| formula | case | theory | remark | shortest Al-O bond distance [angstrom] | longest Al–O bond length [angstrom] | r(Al_surf–Cl_ads) [angstrom] |
|---|---|---|---|---|---|---|
| bare (0001) surface of α-Al₂O₃ | surface Al atom (bonded to 3 O, and to Cl of the adsorbate; 0.3 Å above the adsorbate-free surface's top heavy atom) beside reacted GeCl4 (split into Cl3Ge (on Al and O) and Cl (on Al)), coverage 0.73 per nm² | r²SCAN+rVV10 | other products may be lower | 1.70 | 1.72 | 2.40 |